At the r2SCAN50 level, ordered In0.6Al0.4As (No. 160) (+1.5% [0001] uniaxial strain) shows a calculated min. direct gap of 3.260 eV, a strain energy of 2.292 meV/atom and a uniaxial stress (tension positive) of 1.942 GPa.
According to MN12-SX, diphosphorus trisulfide (P2S3) (No. 166) has a calculated min. direct gap of 0.731 eV.
According to PBE0-1/3+SOC, ordered MgSe0.5Te0.5 (No. 122) ((001) plane strained biaxially by +2.4%) has a calculated min. direct gap of 4.080 eV.
At the HSE06 level, Ba3Zn2P4 (C2/m) shows a calculated min. direct gap of 0.356 eV.